pristine bixbyite Sc2O3(111) surface, reaction Sc(OCH3)2* + CH3OH(g) → Sc(OCH3)3* + H* (on O) at a top Sc atom (originally bonded to 5 O), simulation cell with a 1.67 nm² cross-section parallel to the surface
functional: RPBE//r2SCAN+rVV10
remark: not checked against measurements; a state may be metastable
ΔE of ligand uptake: -0.41 eV

(0001) surface of GaN with an Cl : top-Ga ratio of 3 : 4, reaction Ga* + Cl* + Hdmae(g) → Ga(dmae)* + HCl(g) (dmae = 2-dimethylaminoethoxide) at a top Ga atom (originally bonded to 3 N and 2 Cl), simulation cell with a 1.05 nm² cross-section parallel to the surface
functional: RPBE//r2SCAN+rVV10
remark: not checked against measurements; the polar slab has an unscreened field
ΔE of ligand uptake: 0.81 eV

fluorinated monoclinic ZrO2(-111), with 18.0 F per nm², reaction ZrI2* + F* + HI(g) → ZrI3* + HF(g) at a top Zr atom (originally bonded to 6 F; already out on the surface, 6.4 Å from its lattice site), in a rebuilt form of the surface, 1.33 nm² cell
functional: HSE06-D3(BJ)//r2SCAN+rVV10
remark: not checked against measurements; a state may be metastable; the surface has many rebuilt forms, and lower ones may exist; the surface is metastable, as it has a lower form
ΔE of ligand uptake: 0.13 eV

amorphous SiO2 with 1.4 free OH groups per square nanometre, reaction Si* + Hacac(g) → Si(acac)* + H* (on O) at a top Si atom (originally bonded to 4 O), simulation cell with a 1.45 nm² cross-section parallel to the surface
functional: HSE06-D3(BJ)//r2SCAN+rVV10
remark: not checked against measurements; another Si also takes a fifth neighbour, which the equation doesn't show; one patch of a glass that a learned potential made; the site is in a strained three-membered ring; the surface is metastable, as it has a lower form
ΔE of ligand uptake: -2.21 eV

fivefold site of ScF3(100), reaction Sc(SCH3)2* + F* + CH3SH(g) → Sc(SCH3)3* + HF(g) at a top Sc atom (originally bonded to 5 F), simulation cell with a 1.62 nm² cross-section parallel to the surface
functional: ωB97M-V//r2SCAN+rVV10
remark: not checked against measurements; a state may be metastable; includes a rearrangement of the surface
ΔE of ligand uptake: 0.95 eV

ZnF2(101), reaction Zn(hfac)* + F* + Hhfac(g) → Zn(hfac)2* + HF(g) at a top Zn atom (originally bonded to 5 F), 1.32 nm² cell
functional: rev-vdW-DF2//r2SCAN+rVV10
remark: not checked against measurements; a state may be metastable
ΔE of ligand uptake: -0.06 eV

FeF3(01-12) at its fivefold site, reaction Fe(acac)2* + F* + Hacac(g) → Fe(acac)3* + HF(g) at a top Fe atom (originally bonded to 5 F), 1.33 nm² cell
functional: RPBE//r2SCAN+rVV10
remark: not checked against measurements; a state may be metastable; crowded by its periodic images
ΔE of ligand uptake: 2.85 eV

clean GeO2(110) (rutile), reaction Ge(HCOO)3* + HCOOH(g) → Ge(HCOO)4* + H* (on O) at a top Ge atom (originally bonded to 5 O), simulation cell with a 1.43 nm² cross-section parallel to the surface
functional: rev-vdW-DF2//r2SCAN+rVV10
remark: not checked against measurements; a state may be metastable; sensitive to the slab's thickness
ΔE of ligand uptake: -0.35 eV